Computed values

Within r²SCAN, Cu-site Mo in amorphous Cu₅₀Zr₅₀ (site average) (remark: not checked against measurements; a learned potential made the glass; some hops end in hardly any well; only 1 site gave a value; sites were chosen for an easy hop of the host's atom) is found to have a migration barrier into a neighboring Cu vacancy of 0.24 eV.